{"formula": "MoW2TaP4", "sg": "Amm2", "xc": "DFT-r2SCAN", "phonon-limited resistivity at 300 K [μΩ cm]": 23.1}
{"formula": "Ti4C2AsSe", "sg": "P-6m2", "xc": "DFT-r2SCAN", "phonon-limited resistivity at 300 K [μΩ cm]": 32.1}